PBE run on BaSe2 (C2/c) (remark: doubtful) finished: direction-averaged hole mass m_h (harmonic mean) = 1.117 mₑ
vdW-DF-cx run on ScHO2 (Cmc21) (remark: doubtful) finished: direction-averaged hole mass m_h (harmonic mean) = 1.152 mₑ
PBE run on Zn5Se2Te3 (R3m) finished: direction-averaged hole mass m_h (harmonic mean) = 0.214 mₑ
r2SCAN+D3(BJ) run on InGaS2 (P63mc) finished: direction-averaged hole mass m_h (harmonic mean) = 0.406 mₑ